Computed values

crystal, space group, system, functional, result
Ti3SnO8, P2, -, HSE06, computed smallest direct gap 4.124 eV
MoIrNi, P21/m, -1.5% biaxial strain in the (001) plane, HSE06, "density of states within about 0.2 eV of the Fermi level 0.536 states/eV per atom; energy relative to the unstrained cell 8.601 meV/atom; mean in-plane stress, positive in tension -6.712 GPa"